crystal, space group, method, result
FeNi12Pt3, P4/mmm, r2SCAN with spin–orbit coupling, orbital moment of Fe for c-axis magnetisation 0.047 Bohr magnetons; iron orbital moment m_orb for S ∥ a 0.048 Bohr magnetons
CrCo2ZnN, P4/mmm, r2SCAN with spin–orbit coupling, orbital moment of Cr for c-axis magnetisation 0.004 Bohr magnetons; orbital moment of Co for c-axis magnetisation 0.017 Bohr magnetons; chromium orbital moment m_orb for S ∥ a 0.006 Bohr magnetons